[HSEsol+SOC] CaFO (C2/m): theoretical band gap = 5.89 eV
[revPBE0] La2LiO6Ta (P21/c), at 6 GPa (remark: doubtful: the step to a band edge, which was taken from another method's bands, may not hold here): theoretical band gap = 6.51 eV